{"compound": "bare Ru(0001)", "system": "reaction Ru(tmm)(CO)3 → Ru(tmm)(CO)2* + CO* (Ru(tmm)(CO)3 = tricarbonyl(trimethylenemethane)ruthenium) at a full inhibitor layer of 1-hexyne (bound by BuCCH → C6H9* + ½ H2; 6.3 per nm²), 1.57 nm² cell, gas at 10 Pa", "method": "transition-state theory on r²SCAN+rVV10", "remark": "not checked against measurements; from a constrained structure, not a true saddle; with estimated vibrations", "kB T² d ln k/dT for the reaction from the adsorbed state at 250 °C [eV]": 7.92, "base-10 logarithm of the Arrhenius A factor for reaction from the adsorbed precursor state in s⁻¹ at 250 °C": 12.5, "log10 of the first-order rate constant for reaction of the adsorbed species, in s⁻¹, at 250 °C": -63.9, "log10 of the probability of reaction per gas-surface collision at 250 °C": -78.9}
{"compound": "the reaction CH3C(CH)OH* → CH2C(CH)OH* + H* on Rh(111)", "method": "harmonic transition-state theory on optB88-vdW//rev-vdW-DF2", "remark": "the same calculation in rev-vdW-DF2 missed its lab check on barriers", "lg(k_fwd/s⁻¹) at 200 °C": 7.5, "lg(k_fwd/s⁻¹) at 300 °C": 8.4, "lg(k_fwd/s⁻¹) at 400 °C": 9.1, "log10 of the reverse rate coefficient in s⁻¹ per surface site at 300 °C, for unit coverages of the reacting species": 6.6}
{"compound": "baddeleyite-type hafnium oxide", "system": "La–H complex (La_Hf–H_i), charge -1, spin 1/2, about C1 symmetry, nucleus: H with 1 O at 0.98 Å, 1 Hf at 2.37 Å and 1 La at 2.83 Å, part of the defect, 2.37 Å from the atom with the most spin", "method": "PBEsol on HSE06 geometries", "remark": "this charge is never the stable one", "¹H isotropic hyperfine coupling constant [MHz]": 6.22, "¹H dipolar hyperfine coupling T (A∥ = a_iso + 2T) [MHz]": 1.85, "site spin magnetisation (Voronoi-cell integration) [electrons]": 0.013}
{"compound": "Pd_W in free-standing monolayer 2H-WS2", "method": "rev-vdW-DF2", "remark": "not checked against measurements", "neutral formation energy relative to fcc Pd and bcc W [eV]": 4.78}
{"compound": "wurtzite GaN with 25% Sc on the cation sublattice", "system": "(0001) epitaxial film, biaxial strain of +1%, alloy modelled by one Ga36Sc12N48 SQS, spatially uniform P reversal passing through hexagonal BN-like layers", "method": "r²SCAN+rVV10", "volume per cation at the transition state [Å^3]": 22.63, "axial ratio c/a at the transition state": 1.455, "computed bandgap (at the transition state) [eV]": 2.32}
{"compound": "low-density amorphous InGaZnO4 (5.53 g/cm³)", "system": "Zn atom (bonded to 4 O; 3.45 Å from the defect) at interstitial H (charge -1; as H on metal; nearest metals In at 1.9 Å, In at 2.0 Å, Zn at 2.2 Å, Ga at 3.2 Å and Zn at 3.3 Å)", "method": "r²SCAN", "remark": "such values missed their lab check; a learned potential made the glass; usually not the lowest form at this charge; the sign means little, as η is near 1", "⁶⁷Zn quadrupolar coupling constant C_Q [MHz]": 20.1, "quadrupolar asymmetry parameter ηQ": 0.98}
{"compound": "hydrogenated amorphous silicon carbonitride (SiCN:H) with 39% H (modelled as Si36N22C28H54)", "system": "reaction Si-N + NH3 → Si-NH2 + H-N of one molecule with one Si-N bond, at one 1.79 Å bond picked for a low product, with the attacked Si bonded to 4 N, and the leaving N to 3 Si at angles of 112° and 127° to the bond, in the product", "method": "r²SCAN+rVV10", "remark": "the glass is a bond-switching model", "distance between the attacked Si and the leaving N [Å]": 3.32, "Si···N separation of the attacked centre and the guest molecule's N [Å]": 1.72, "distance between the attacking molecule's nitrogen and the transferring hydrogen [Å]": 3.99, "interatomic distance between the departing N and the migrating H [Å]": 1.02}
{"compound": "anatase TiO2 with 1 Al for Ti and 1 Ta for Ti in 16 formula units", "system": "lowest arrangement found, stress-free, space group Pmm2", "method": "HSE06 on r²SCAN+rVV10 geometries", "remark": "not checked against measurements", "computed bandgap [eV]": 3.73}
{"compound": "gaseous BMe2(OSiMe3)⁺", "system": "doublet, cation of: dimethyl(trimethylsiloxy)borane", "method": "ωB97X-D3(BJ)", "zero-point energy EZP [eV]": 5.209}
{"compound": "Ti-alloyed polar Pca2₁ Hf0.5Zr0.5O2 with Ti on 6.25% of cation sites", "system": "(001) film, +3% epitaxial strain, one Hf15Zr15Ti2O64 SQS supercell", "method": "r²SCAN+rVV10", "average effective coordination number of O": 3.1, "mean bond length of oxygen atoms [Å]": 2.128}
{"compound": "carbon", "space_group": "#227", "system": "substitutional N dopant (N_C), 1 × 10²⁰ cm⁻³ neutral defects, each with 1 unpaired spin", "method": "r²SCAN + T-matrix and Boltzmann transport", "remark": "this method missed its lab check; leaves out scattering by the defect's spin or reorientation", "mean defect-induced phonon scattering rate at 4 THz [ns⁻¹]": 0.096, "mean defect-induced phonon scattering rate at 6 THz [ns⁻¹]": 0.54, "mean defect-induced phonon scattering rate at 8 THz [ns⁻¹]": 2.0, "mean defect-induced phonon scattering rate at 12 THz [ns⁻¹]": 18, "mean defect-induced phonon scattering rate at 16 THz [ns⁻¹]": 76, "mean defect-induced phonon scattering rate at 24 THz [ns⁻¹]": 63}
{"compound": "otherwise uncovered Si0.5Ge0.5(001)-2×1, commensurate with the silicon lattice at −2.0% strain", "system": "reaction Cl* + H* → HCl(g) (recombinative desorption) at neighbouring atoms of two dimers in one row (Si-Cl and Ge-H), cell cross-section 2.36 nm² parallel to the surface", "method": "r²SCAN+rVV10", "remark": "one random arrangement of the alloy; the saddle may be that of another motion", "zero-point correction to the activation barrier [eV]": -0.04}
{"compound": "amorphous Al2O3 with 7.2 OH per nm²", "system": "reaction O-H* + MoO2Cl2 → O-MoO2Cl* + HCl at a full inhibitor layer of hexamethyldisilazane (bound by SiMe3(NHSiMe3) + H* → SiC3H9* + SiC3H11N; 2.7 per nm²), less one molecule per cell,, 1.11 nm² cell, gas at 10 Pa", "method": "transition-state theory on ωB97M-V//r²SCAN+rVV10", "remark": "not checked against measurements; one patch of a glass that a learned potential made; the slab has a lower form; with estimated vibrations", "lg(r_net / s⁻¹) per site, competing pathways excluded, T = 250 °C": -0.9, "lg(r_net / s⁻¹) per site, competing pathways excluded, T = 400 °C": -0.8, "lg(r_net / s⁻¹) per site, competing pathways excluded, T = 550 °C": -0.8}
{"compound": "Pt3Al", "space_group": "Pm-3m", "system": "r2SCAN structure", "method": "LAK + Boltzmann transport with a constant mean free path", "remark": "not checked against measurements; the lattice has imaginary phonons at 295 K in one or more functionals", "transverse ordinary magnetoresistance Δρ/ρ0 (three-axis mean, B × mean free path = 100 T·nm) [%]": 0.69, "transverse ordinary magnetoresistance Δρ/ρ0 (three-axis mean, B × mean free path = 1000 T·nm) [%]": 31, "longitudinal orbital magnetoresistance Δρ/ρ at Bℓ = 100 T nm, averaged over three axes [%]": 0.51, "longitudinal orbital magnetoresistance Δρ/ρ at Bℓ = 1000 T nm, averaged over three axes [%]": 23}
{"compound": "gas-phase dissociation ZnMeI⁻ → ZnMe + I⁻", "method": "ωB97M-V//ωB97X-D3(BJ)", "remark": "not checked against measurements", "fragmentation energy at 0 K [eV]": 0.87}
{"compound": "TiN(111) slab with F adatoms filling all the positions that would continue the N sublattice", "system": "aniline adsorbed, cell footprint 0.93 nm²", "method": "transition-state theory on optB88-vdW//r²SCAN+rVV10", "remark": "not checked against measurements", "Arrhenius activation energy of molecular desorption at 250 °C [eV]": 0.54, "log10 of the molecular desorption rate constant in s⁻¹ at 150 °C": 10.1, "log10 of the molecular desorption rate constant in s⁻¹ at 250 °C": 11.4, "log10 of the molecular desorption rate constant in s⁻¹ at 350 °C": 12.2, "log10 of the molecular desorption rate constant in s⁻¹ at 450 °C": 12.8}
{"compound": "the gas-phase dissociation PtMe(cod)⁺ → Pt(cod) + CH3⁺", "system": "cod: 1,5-cyclooctadiene", "method": "ωB97M-V//ωB97X-D3(BJ)", "remark": "not checked against measurements", "fragmentation energy at 0 K [eV]": 6.56}
{"compound": "V2AlC", "space_group": "P63/mmc", "system": "Co on V's site", "method": "r²SCAN", "remark": "not checked against measurements", "solution energy of Co relative to bulk Co and bulk V [eV]": 1.77}
{"compound": "isolated Ir atom on defective free-standing ML 1T-TiS2 (one V_S, upper S sublayer)", "method": "rev-vdW-DF2 on r²SCAN+rVV10 geometries", "remark": "not checked against measurements; assumes that the spin changes freely", "activation energy for passing through the sheet from above, starting from the landing site [eV]": 1.00, "through-layer migration barrier for an atom landing on the lower face, relative to its landing site [eV]": 1.61}
{"compound": "nitrogen-deficient layered hexagonal Al0.67Sc0.33N (no buckling allowed) with Mg at a cation fraction of 12.5% compensated by vacancies at 4.17% of the nitrogen positions", "system": "relaxed lattice parameters and positions (zero stress), one Al26Sc16Mg6N46 SQS, no configurational averaging", "method": "r²SCAN+rVV10", "volume/cation [Å^3]": 22.50, "c/a ratio": 1.235}
{"compound": "SnClI + I⁺ + 2e⁻ channel in the electron ionization of gas-phase SnClI2", "method": "r²SCAN-D4//ωB97X-D3(BJ)", "remark": "not checked against measurements", "thermochemical reaction threshold ΔE(0 K) [eV]": 11.46}
{"compound": "tetragonal Mo5Si3", "space_group": "I4/mcm", "system": "r2SCAN structure", "method": "r²SCAN + Boltzmann transport with a constant relaxation time", "remark": "this method missed its lab check on Hall coefficients for a constant mean free path", "295 K ordinary Hall coeff. (low field, B along a, − for electrons, + for holes) [×10⁻¹⁰ m³/C]": -1.20, "normal Hall coefficient at 295 K in a weak magnetic field parallel to c (negative for n-type conduction) [×10⁻¹⁰ m³/C]": 2.15, "low-field ordinary Hall constant at 295 K, averaged over field directions (positive if hole-like) [×10⁻¹⁰ m³/C]": -0.085}
{"compound": "amorphous In-Ga-Zn-O (In:Ga:Zn = 1:3:2)", "system": "Ga atom (with a share of the trapped electrons; neighbours O at 1.84, 1.96 and 2.03 Å; nearest metal Zn at 2.53 Å; 1.61 Å from the defect) at an O vacancy (charge 0; the missing O was bonded to 1 In, 1 Ga and 1 Zn; nearest metals Zn at 1.5 Å, Ga at 1.6 Å, In at 2.5 Å, Ga at 3.1 Å and Ga at 3.1 Å)", "method": "r²SCAN", "remark": "a learned potential made the glass", "additional s electron count in the atom's sphere compared with its defect-free value": 0.13}
{"compound": "bare (0001)-oriented slab of hexagonal La2O3", "system": "surface O atom (bonded to 3 La, and to Hf of the adsorbate; 0.5 Å above the adsorbate-free surface's top heavy atom) beside the adsorbed product of the step Hf(NMe2)4 → Hf(NMe2)3* + NMe2*, coverage 0.83 × 10¹⁴ cm⁻²", "method": "HSE06 ΔSCF on r²SCAN+rVV10 geometries", "remark": "its lab check passed, but had no case like this; the substrate's O line converged slowly; the product may have lower forms; a little less sure, as it converged slowly", "ΔBE(O 1s) vs. the substrate peak [eV]": 0.28}
{"compound": "electron-attachment-induced fragmentation of vapor-phase SnCl2(NH2) into SnCl(NH2)⁻ and neutral Cl", "method": "r²SCAN-D4//ωB97X-D3(BJ)", "remark": "not checked against measurements", "thermochemical reaction threshold ΔE(0 K) [eV]": 1.23}
{"compound": "cation–anion codoped Pca2₁ ZrO2 (Nb on 6.25% of cation sites, N on 3.12% of anion sites)", "system": "relaxed lattice parameters and positions (zero stress), one Zr30Nb2O62N2 SQS, no configurational averaging", "method": "r²SCAN+rVV10", "average effective coordination number of N": 3.3, "mean bond length of nitrogen atoms [Å]": 2.089}
{"compound": "Ga(OH)2(H2O)–PH2 + H2O (aqueous Ga–P cleavage, GaP cluster model)", "system": "hydrolysis in pure water, 4 additional explicit water molecules", "method": "PBE0-D3(BJ)/SMD//B3LYP-D4", "remark": "this method missed its lab check; the change with temperature is unreliable; the metal has fewer neighbors than in many solids, so may react far more easily than its film; the metal may hold too few waters; ωB97M-V's barriers on metals are below measured ones", "per-bond log10 TST rate (rate in s⁻¹) in water alone at T = 80 °C": 3.4, "per-bond log10 TST rate (rate in s⁻¹) in water alone at T = 160 °C": 4.3}
{"compound": "tetragonal polymorph of ZrO2 (P42/nmc) with cerium replacing 6.25% of the host cations", "system": "-3% biaxial strain relative to the polar phase's (111) plane, lowest-energy orientation for this phase, one Zr30Ce2O64 SQS cell", "method": "HSE06 on r²SCAN+rVV10 geometries", "remark": "the same calculation in r2SCAN+rVV10 missed its lab check; the tetragonal cell is distorted, and is tetragonal only on average", "energy relative to the polar orthorhombic Pca2_1 film [meV per formula unit]": -43.9}
{"compound": "wurtzite Ga0.75Sc0.25N with 2.08% In on the cation sublattice", "system": "unstressed, one Ga35Sc12InN48 SQS, uniform polarity inversion across the flat-layer hexagonal state", "method": "r²SCAN", "remark": "the same calculation in r2SCAN+rVV10 missed its lab check; real films switch at far lower fields", "intrinsic coercive field from the maximum slope of the switching path, forward [MV/cm]": 26.7, "homogeneous-switching coercive field from the path's steepest slope, backward [MV/cm]": 26.3}
{"compound": "GeSi3", "space_group": "P-4m2", "system": "As on Si's site, an ordered alloy, on the 2g site with 2 Si + 2 Ge neighbours at a mean 2.38 Å, with the pure elements as reservoirs", "method": "HSE", "remark": "not checked against measurements", "formation energy (EF = Eg/2) [eV]": 0.11, "stable charge state q at midgap EF [e]": 1, "energy of formation for net charge +1 with the electron chemical potential at the VBM [eV]": -0.35, "energy of formation for net charge 0 with the electron chemical potential at the VBM [eV]": 0.48}
{"compound": "clean NiAl(110)", "system": "Al atom (bonded to O and 2 C, and to Ni of the surface) of intact adsorbed AlMe2(OiPr), coverage 1.08 × 10¹⁴ cm⁻²", "method": "RPBE ΔSCF on r²SCAN+rVV10 geometries", "remark": "its lab check passed, but had no case like this", "ΔBE(Al 2p3/2) vs. the substrate peak [eV]": 0.01}
{"compound": "F atom loss on electron ionization of gaseous (CF3CO)2O leaving a rearranged CF3C(O)OC(O)CF2⁺ cation and 2 free electrons", "system": "parent molecule: trifluoroacetic anhydride", "method": "PBE0-D3(BJ)//ωB97X-D3(BJ)", "thermochemical reaction threshold ΔE(0 K) [eV]": 12.79}